- amorphous InGaZnO4, Ga atom (neighbours O at 1.80, 1.83 and 1.84 Å; H at 1.66 Å; nearest metal Zn at 2.91 Å; 1.66 Å from the defect) at an O vacancy holding one H (charge +1; as H on metal; the missing O was bonded to 1 In, 1 Ga and 1 Zn; nearest metals Ga at 2.0 Å, Zn at 2.0 Å, In at 2.5 Å, Zn at 3.2 Å and In at 3.4 Å): r2SCAN ΔSCF (remark: not checked against measurements; a learned potential made the glass; without the cell's charged background, about 0.2 eV higher per unit of positive charge) Ga 2p BE shift vs. mean Ga BE of the defect-free film -0.11 eV